When Au3Ga2 (space group P-3m1) is calculated with HSE06, the density of states within about 0.2 eV of the Fermi level is 0.234 states/eV per atom. When Fe2Pd4SeS3 (space group Cm) is calculated with PBEsol, the density of states within about 0.2 eV of the Fermi level is 0.497 states/eV per atom. When Pd₂Fe₅Mn (space group Pmmm, No. 47) (ε_biax = -2% in the (001) plane) is calculated with PBEsol, the density of states within about 0.2 eV of the Fermi level is 0.873 states/eV per atom, the spin polarisation near the Fermi level is -42.77 %, the largest spin moment on one atom is 3.324 μB, the energy relative to the unstrained cell is 3.275 meV/atom and the mean in-plane stress, positive in tension is -1.496 GPa. We ran PBEsol on AlRh₂Ta (space group P4/mmm, No. 123) (-3% uniaxial strain parallel to [110]) and found that its density of states within about 0.2 eV of the Fermi level is 0.487 states/eV per atom, its mean Fermi velocity is 6.120 10⁵ m/s, its energy relative to the unstrained cell is 9.618 meV/atom and its uniaxial stress, positive in tension is -7.070 GPa.